Calculated properties

1. Si(100)-(2×1):H (one H on each dimer atom) with 5.1 H per nm² replaced by I, surface area of 1.18 nm² per cell: HSE06//r²SCAN+rVV10 (remark: r2SCAN+rVV10 missed its lab check on level shifts) shift of the vacuum level from the unmodified surface (against the potential deep in the slab) 0.58 eV
2. fluorine-modified α-Al₂O₃(0001) (5.1 O/nm² of the bare surface replaced, each by 2 F), surface area of 1.37 nm² per cell: r²SCAN+rVV10 shift of the vacuum level from the unmodified surface (against the potential deep in the slab) 1.72 eV
3. initially bare wurtzite ZnO(10-10) slab with 3.0 adsorbed HCl per nm², surface area of 1.34 nm² per cell: RPBE//r²SCAN+rVV10 shift of the vacuum level from the unmodified surface (against the potential deep in the slab) 0.77 eV
4. rearranged form of bare monoclinic HfO2(001), after replacing 0.9 O per nm² by S, surface area of 1.05 nm² per cell: RPBE//r²SCAN+rVV10 shift of the vacuum level from the unmodified surface (against the potential deep in the slab) 0.14 eV
5. initially clean m-ZrO₂(-111) with substitutional S_O at an areal density of 3.0 nm⁻², surface area of 1.33 nm² per cell: r²SCAN+rVV10 shift of the vacuum level from the unmodified surface (against the potential deep in the slab) 0.94 eV
6. a rearranged form of α-cristobalite SiO2(101) with NH2, after replacing 3.7 NH2 per nm² by Cl, 1.63 nm² cell: RPBE//r²SCAN+rVV10 (remark: the surface is metastable, as it has a lower form) shift of the vacuum level from the unmodified surface (against the potential deep in the slab) 1.68 eV
7. AlN(10-10), with one F on each top Al and one H on each top N, after replacing 6.5 N per nm² by 3 F each, surface area of 0.93 nm² per cell: r²SCAN+rVV10 (remark: a rebuilt layer, which a real surface needn't reach) shift of the vacuum level from the unmodified surface (against the potential deep in the slab) -0.60 eV
8. GaN(10-10) slab with 9.1 HF per nm² adsorbed on its originally bare surface, surface area of 0.99 nm² per cell: r²SCAN+rVV10 (remark: a rebuilt layer, which a real surface needn't reach) shift of the vacuum level from the unmodified surface (against the potential deep in the slab) 0.40 eV
9. bixbyite-type In₂O₃(111) prefluorinated with 3.4 F/nm² in bridge sites, after uptake of 1.1 HF/nm², surface area of 1.78 nm² per cell: r²SCAN+rVV10 (remark: a rebuilt layer, which a real surface needn't reach) shift of the vacuum level from the unmodified surface (against the potential deep in the slab) -0.03 eV
10. rearranged clean β-Ga₂O₃(010) + 7.3 adsorbed HBr per nm², surface area of 1.37 nm² per cell: r²SCAN+rVV10 (remark: a rebuilt layer, which a real surface needn't reach) shift of the vacuum level from the unmodified surface (against the potential deep in the slab) 0.39 eV
11. initially bare Si0.5Ge0.5(100), with buckled dimers (p(2×2)), after adsorbing 3.3 Br per nm², surface area of 1.23 nm² per cell: HSE06//r²SCAN+rVV10 (remark: one random arrangement of the alloy; r2SCAN+rVV10 missed its lab check on level shifts) shift of the vacuum level from the unmodified surface (against the potential deep in the slab) 0.60 eV
12. originally adsorbate-free β-Si₃N₄(10-10) with 0.8 × 10¹⁴ N atoms/cm² each replaced by 3 Cl, surface area of 1.32 nm² per cell: rev-vdW-DF2//r²SCAN+rVV10 (remark: a rebuilt layer, which a real surface needn't reach) shift of the vacuum level from the unmodified surface (against the potential deep in the slab) -0.06 eV
13. initially adsorbate-free anatase TiO₂(101) with 2.6 × 10¹⁴ O atoms/cm² replaced, 2 F for each O, surface area of 1.16 nm² per cell: r²SCAN+rVV10 shift of the vacuum level from the unmodified surface (against the potential deep in the slab) 1.04 eV